Calculated properties

DFT-PBE run on MnCuF4 (space group I4/mcm, tetragonal) finished: E_f = -1.90 eV/atom
DFT (r2SCAN) run on Ga12FeY4 (space group Im-3m, cubic) finished: density = 6.62 g/cm^3, decomposition energy ΔE_d (compound minus competing phases) = 21 meV per atom, cohesive energy of the solid = 3.80 eV/atom, density of states at the Fermi level = 0.26 per eV per atom
DFT (r2SCAN) run on Lu4PbRbTe4 (space group P6_3/mmc, hexagonal) finished: mean atomic volume = 31.6 Å³ per atom
G0W0@r²SCAN (with r²SCAN's spin-orbit coupling added) run on TaLi3O4 (space group Pmn2_1, orthorhombic) finished: calculated smallest direct gap from G0W0 with spin-orbit coupling = 8.23 eV, calculated G0W0+SOC direct–fundamental gap difference = 0.26 eV
DFT (r2SCAN) run on Mn2LaSiP (space group I4mm, tetragonal) finished: mean atomic volume = 17.9 Å³ per atom
DFT (r2SCAN) run on FeCo3B4 (space group Pmm2) finished: maximum magnetic moment on an individual atom = 1.35 μB, μ_0M_s = 0.04 T, unsigned degree of spin polarisation at E_F = 20 %
hybrid DFT (HSE06) run on BiAgF4 (space group P-6, hexagonal) finished: calculated smallest valence-to-conduction band separation at the same k-point = 4.83 eV, calculated energy gap including spin-orbit interaction = 4.11 eV, density = 7.70 g/cm^3, decomposition energy ΔE_d (compound minus competing phases) = -6 meV per atom
RPBE run on La2CBr2 (space group P-3m1, trigonal), compare: mixture finished: GGA-RPBE atomic volume = 33.89 Å³ per atom, RPBE formation energy = -1.171 eV/atom